Computed values

At the r2SCAN meta-GGA level, LiAlSi2O3N2 in #194 shows a net magnetization of 0.00 μB/atom.

At the r2SCAN meta-GGA level, the (100) surface of Rh2TiIn in I4/mmm shows a surface energy σ of 1.98 J/m².

At the r2SCAN+rVV10 level, the (010) surface of CsCuSnO3 in C2/c shows a semilocal ionisation potential IP = E_vac − EV of 2.78 eV and a semilocal EA of 1.69 eV.

According to r2SCAN+rVV10, the (01-12) surface of WHg7As7P6 in R3 (remark: may be polar) has a surface energy σ of 0.40 J/m².

At the HSE06 hybrid DFT level, CsGeOF in #33 shows a mean atomic volume of 26.3 A^3/atom.

According to r2SCAN meta-GGA, the (010) surface of Ta3Fe4AlSb2 in #44 (without spin polarization) has a surface energy σ of 1.91 J/m².

At the RPBE level, K2B3C13 in #191 (compare: mixture) shows a GGA-RPBE atomic volume of 14.16 A^3/atom and a formation energy computed using the RPBE functional of -0.070 eV/atom.

At the B3LYP level, Cu16Al16GeTe16S15 in P1 shows a net magnetization of 0.00 μB/atom.

According to r2SCAN meta-GGA, a hydrogen interstitial in Mn3Fe2Ge2Si in #72 has a single-atom hydrogen binding energy in the host of -0.20 eV, a volume change on inserting one H atom of 2.2 Å3, a net cell magnetic moment change ΔM for one added H atom of -0.49 μB and a net magnetic moment reduction caused by one added H atom of 0.49 μB.

According to HSE06 hybrid DFT, In7Ga24IrO48 in #1 has a formation energy of -1.84 eV/atom.

According to HSE06 hybrid DFT, In2SeS2 in R-3m has a calculated bandgap energy of 1.24 eV.

At the r2SCAN meta-GGA level, the (001) surface of Pd5Pb3 in #51 shows a surface energy σ of 0.87 J/m².

According to r2SCAN meta-GGA, RbSc4Zr3N8 in #12 has a calculated bandgap energy of 0.00 eV.

At the r2SCAN meta-GGA level, a hydrogen interstitial in YHfB4 in #191 shows a single-atom hydrogen binding energy in the host of -0.36 eV, a volume change on inserting one H atom of 1.8 Å3 and a net cell magnetic moment change ΔM for one added H atom of 0.00 μB.

According to r2SCAN meta-GGA, Cu3MoAsSe3 in #217 has a formation energy of -0.33 eV/atom.

At the r2SCAN meta-GGA level, ZrNb2C3 in #71 shows a formation energy of -0.77 eV/atom.

At the r2SCAN meta-GGA level, the (110) surface of Fe3Pd5 in #65 shows a surface energy σ of 1.83 J/m².

According to r2SCAN meta-GGA, antifluorite Be2Si has a crystallographic density Dx of 2.08 g/cm³, an E_compound − E_competing phases of 251 meV atom⁻¹, an E_coh per atom of 3.84 eV/atom and a density of states at the Fermi level of 0.12 per eV per atom.

At the HSEsol level, Mg3Zn8InTe12 in P1 shows a calculated band gap including spin-orbit coupling of 1.00 eV, a crystallographic density Dx of 5.20 g/cm³ and an E_compound − E_competing phases of 48 meV atom⁻¹.

At the r2SCAN+rVV10 level, the (0001) surface of LaCdAsTe in #164 shows an E_vac − E_VBM of 6.32 eV.

At the r2SCAN, at 300 K with vibrations level, LuAlO3 in Pnma shows a mean atomic volume at T = 300 K (r²SCAN, lattice vibrations included) of 10.03 A^3/atom.

According to r2SCAN meta-GGA, Pt3InSn5 in #44 has a net magnetization of 0.00 μB/atom.

At the r2SCAN meta-GGA level, YRh2 in P63/mmc shows a net magnetization of 0.00 μB/atom.

At the r2SCAN meta-GGA level, the (001) surface of BaZnH4 in #62 shows an E_vac − E_VBM of 5.30 eV.